With PBEsol on r2SCAN+rVV10 geometries, we obtain for a free-standing (101) film of 4 cation layers cut from polar orthorhombic (Pca21) HfO2 (polar axis c, 1×2 cell, with 1 × (O²⁻ added on the positive face and O²⁻ taken off on the negative face) per 73 Å² cell) (remark: not checked against measurements; it may have no barrier to the lower form; only metastable) a surface energy per unit area (mean of both faces) of 1.7 J m⁻², an energy above the bulk monoclinic (P21/c) polymorph of 1050.4 meV per cation, a formation energy per surface charge pair, referenced to the bare film (negative values are favorable) of -0.580 eV and a vacuum level offset ΔE_vac (positive polar face minus negative polar face) of 0.00 eV. With r2SCAN on r2SCAN+rVV10 geometries, we obtain for a free-standing (112) slab of tetragonal (P42/nmc) ZrO2 with 8 cation layers (indexed on a 3.6 × 3.6 × 5.2 Å cell, with 1 × (O replaced by 2 F) on each face per 37 Å² cell) (remark: not checked against measurements; it may have no barrier to the lower form; only metastable) a surface energy per unit area (mean of both faces, relative to the crystal and free HF and H2O at 0 K) of 0.3 J m⁻², an energy above the monoclinic bulk (space group P21/c), with HF and H2O referenced to the free molecules at 0 K of 168.3 meV per cation, a reaction energy relative to the bare film per O replaced by 2 F, consuming HF and releasing H2O (negative if favorable) of -3.243 eV and a magnitude of the vacuum-level step across the film of 0.01 eV. With r2SCAN on r2SCAN+rVV10 geometries, we obtain for a free-standing (101) film of 6 cation layers cut from polar orthorhombic (Pca21) Hf0.5Zr0.5O2 (polar axis c, Hf and Zr in alternate planes, with 1 × (OH⁻ added on the positive face and H⁺ added on the negative face) per 37 Å² cell) (remark: not checked against measurements) a surface energy per unit area (mean of both faces, relative to the crystal and free H2O at 0 K) of 1.3 J m⁻², an E_form from bulk monoclinic P21/c and free molecular H2O at 0 K of 537.5 meV per cation, an E(parent bulk) − E(monoclinic P21/c bulk) of 54.6 meV per cation and a reaction energy relative to the bare film per pair of charges added to the surfaces, with uptake of H2O (negative if favorable) of -2.769 eV. With r2SCAN+rVV10, we obtain for the 6-cation-layer rutile (P42/mnm) TiO2(100) slab in vacuum (2×2 cell, with 8 H2O taken up on each face per 54 Å² cell) (remark: this method missed its lab check) a surface energy per unit area (mean of both faces, relative to the crystal and free H2O at 0 K) of -1.1 J m⁻² and an energy of adsorption on the initially bare film, per H2O (negative when energetically favoured) of -0.940 eV.